compound & space group & case & functional & remark & work function [eV] \\
\hline
Ca₅Zn₄Ge & - & (110) film, about 10 Å thick (on the ordered crystal's own axes), with Sr for the outermost Ca & PBEsol & - & 2.77 \\
NiSn & P6/mmm & (10-11) surface, 11.4 Å film & r2SCAN & - & 4.65 \\
TaRuCo2 & I4/mmm & (100) surface, 7.4 Å film & v2-sregTM & - & 4.56 \\
Ta₅Ga₃ & I4/mcm & (101) surface, 11.3 Å film & r2SCAN & - & 4.27 \\
Pd₃Te₂ & - & (010) film, about 11 Å thick & r2SCAN & - & 4.64 \\
MnFeAs & F-43m & (110) surface, 3.8 Å film & r2SCAN & doubtful & 3.76 \\
TaMo₃ & C2/m & (100) surface, 4.7 Å film & PBEsol & - & 4.06 \\
VMo₄ & C2/m & (001) surface, 5.3 Å film & LDA & - & 4.08 \\